DFT results

r2SCAN meta-GGA run on Ba3Ti3O6(BO3)2 (P-62m) (remark: without LO-TO splitting) finished: highest Γ-point phonon frequency = 1326 cm^-1
r2SCAN+rVV10 run on TlScTe2 (I4/mcm) finished: theoretical band gap = 1.4 eV
r2SCAN meta-GGA run on BaCu2Sn2 (I4/mmm) finished: formation enthalpy = -0.4 eV/atom
r2SCAN meta-GGA run on La2GeF2 (P-3m1) finished: total magnetic moment per atom = 0.0 μB/atom
r2SCAN meta-GGA run on LiHfF5 (I-4) finished: theoretical minimum direct energy gap = 7.82 eV
r2SCAN meta-GGA run on SmBiV2O8 (I4132) finished: ε_inf = 4.58, lowest optic-mode frequency ω_opt,min = 29 cm^-1, highest Γ-point phonon frequency including LO–TO splitting = 938 cm^-1, width of the range with a negative dielectric constant within the 770–1250 cm⁻¹ window = 107 cm^-1
r2SCAN+rVV10 run on Ba5H2O2I4 (P-4) finished: V/N = 32 Å³ per atom
r2SCAN meta-GGA run on NaAgO (I4/mmm) finished: electron band mass = 0.61 m_e
r2SCAN meta-GGA run on CeThRh2Sb2 (P-4m2) finished: V/N = 25 Å³ per atom
DD-r2SCANH with spin-orbit coupling run on NaCaYSe3 (Imm2) finished: lowest direct band-to-band transition energy minus band gap in DD-r2SCANH = 0.46 eV
HSE06 hybrid DFT run on Li7Au2N3 (R-3m) finished: theoretical band gap = 1.0 eV
r2SCAN+rVV10 run on La4PoO4Se (P4/mmm) finished: total magnetic moment per atom = 0.0 μB/atom
r2SCAN meta-GGA run on Th4(B12O20)(PO4)4 (P-1) finished: formation enthalpy = -2.8 eV/atom
rev-vdW-DF2 run on NaCd4P3 (R-3m) finished: formation enthalpy = -0.2 eV/atom
Boltzmann equation in PET-MAD, on a structure that the potential relaxed and DFT didn't run on CuGa2Ge2P5 (C2), temperature: 300 finished: mean LTC at 300 K (phonon Boltzmann equation, machine-learned force field) = 32.79 W/m·K, maximum directional lattice thermal conductivity κ_lat at T = 300 K (BTE with MLIP force constants) = 34.13 W/m·K, lattice thermal conductivity along the least conductive direction at 300 K (BTE, machine-learned potential) = 32.02 W/m·K, lattice thermal conductivity anisotropy ratio κ_max/κ_min at 300 K (BTE, machine-learned potential) = 1.07, isotopically pure mean κ_L at 300 K (MLIP, BTE) = 34.29 W/m·K, MLIP-BTE average phonon linewidth normalized by frequency at 300 K = 0.8 %
G0W0 from r2SCAN run on Na4SrAs2 (R-3m), start: r²SCAN finished: smallest direct energy gap from single-shot GW with r²SCAN orbitals and eigenvalues = 1.60 eV, direct QP gap minus fundamental QP gap (G_0W_0 from r2SCAN) = 0.03 eV